{"compound": "gaseous TiCl3(OCH2CF3)", "system": "name: trichloro(2,2,2-trifluoroethoxo)titanium", "method": "ωB97X-D3(BJ)", "zero-point energy EZP [eV]": 1.430}
{"compound": "gaseous ZnPh⁻", "system": "singlet, anion of: phenylzinc", "method": "ωB97X-D3(BJ)", "zero-point energy EZP [eV]": 2.404}
{"compound": "gaseous Li(dmae)", "system": "name: (2-dimethylaminoethoxo)lithium", "method": "ωB97X-D3(BJ)", "zero-point energy EZP [eV]": 3.969}
{"compound": "gaseous WOI2", "system": "name: diiodooxotungsten", "method": "ωB97X-D3(BJ)", "zero-point energy EZP [eV]": 0.115}
{"compound": "gaseous AsI3⁻", "system": "doublet, anion of: arsenic triiodide", "method": "ωB97X-D3(BJ)", "zero-point energy EZP [eV]": 0.042}
{"compound": "gaseous IrMe2⁻", "system": "singlet, anion of: dimethyliridium", "method": "ωB97X-D3(BJ)", "remark": "a ground state's spin is unsure", "zero-point energy EZP [eV]": 1.878}
{"compound": "gaseous TiCl2(OtBu)⁻", "system": "triplet, anion of: (tert-butoxo)dichlorotitanium", "method": "ωB97X-D3(BJ)", "zero-point energy EZP [eV]": 3.464}
{"compound": "gaseous InH2Me", "system": "name: dihydrido(methyl)indium", "method": "ωB97X-D3(BJ)", "zero-point energy EZP [eV]": 1.279, "lowest harmonic frequency [cm^-1]": 22, "highest harmonic frequency ω_max [cm^-1]": 3166}
{"compound": "gaseous Ni(CO)2(py)", "system": "name: dicarbonyl(pyridine)nickel", "method": "ωB97X-D3(BJ)", "zero-point energy EZP [eV]": 2.923}
{"compound": "gaseous GeCl3(OMe)", "system": "name: trichloro(methoxy)germane", "method": "ωB97X-D3(BJ)", "zero-point energy EZP [eV]": 1.283}
{"compound": "gaseous PCl2(OtBu)", "system": "name: (tert-butoxy)dichlorophosphine", "method": "ωB97X-D3(BJ)", "zero-point energy EZP [eV]": 3.575}
{"compound": "gaseous Ru(PMe3)⁻", "system": "doublet, anion of: (trimethylphosphine)ruthenium", "method": "ωB97X-D3(BJ)", "zero-point energy EZP [eV]": 3.098}
{"compound": "gaseous SiH2MeCl⁻", "system": "doublet, anion of: chloro(methyl)silane", "method": "ωB97X-D3(BJ)", "remark": "the ion is at best metastable", "zero-point energy EZP [eV]": 1.417, "lowest harmonic frequency [cm^-1]": 98, "highest harmonic frequency ω_max [cm^-1]": 3148}
{"compound": "gaseous MnS⁻", "system": "septet, anion of: manganese monosulfide", "method": "ωB97X-D3(BJ)", "remark": "a ground state's spin is unsure", "zero-point energy EZP [eV]": 0.028, "harmonic wavenumber (ωe) [cm^-1]": 456}
{"compound": "gaseous AlClBr2", "system": "name: dibromochloroaluminium", "method": "ωB97X-D3(BJ)", "zero-point energy EZP [eV]": 0.113}
{"compound": "gaseous Mg(NH2)(NEtMe)⁻", "system": "doublet, anion of: amido(ethylmethylamido)magnesium", "method": "ωB97X-D3(BJ)", "zero-point energy EZP [eV]": 3.607}
{"compound": "gaseous GaH(PH3)", "system": "name: hydrido(phosphine)gallium", "method": "ωB97X-D3(BJ)", "zero-point energy EZP [eV]": 0.835, "lowest harmonic frequency [cm^-1]": 56, "highest harmonic frequency ω_max [cm^-1]": 2501}
{"compound": "gaseous GaCl2(NSi2H6)", "system": "name: dichloro(disilylamido)gallium", "method": "ωB97X-D3(BJ)", "zero-point energy EZP [eV]": 1.648}
{"compound": "gaseous Co(CO)(NO)(PH3)⁻", "system": "doublet, anion of: carbonyl(nitrosyl)(phosphine)cobalt", "method": "ωB97X-D3(BJ)", "zero-point energy EZP [eV]": 1.135}
{"compound": "gaseous Ir(NO)", "system": "name: nitrosyliridium", "method": "ωB97X-D3(BJ)", "zero-point energy EZP [eV]": 0.212}
{"compound": "gaseous AlF3(NCMe)", "system": "name: (acetonitrile)trifluoroaluminium", "method": "ωB97X-D3(BJ)", "zero-point energy EZP [eV]": 1.515}
{"compound": "gaseous ReO⁻", "system": "quintet, anion of: rhenium monoxide", "method": "ωB97X-D3(BJ)", "zero-point energy EZP [eV]": 0.057, "harmonic wavenumber (ωe) [cm^-1]": 912}
{"compound": "gaseous SrI⁺", "system": "singlet, cation of: strontium monoiodide", "method": "ωB97X-D3(BJ)", "zero-point energy EZP [eV]": 0.016, "harmonic wavenumber (ωe) [cm^-1]": 253}
{"compound": "gaseous Ru(OH)4⁻", "system": "quartet, anion of: tetrahydroxoruthenium", "method": "ωB97X-D3(BJ)", "zero-point energy EZP [eV]": 1.434}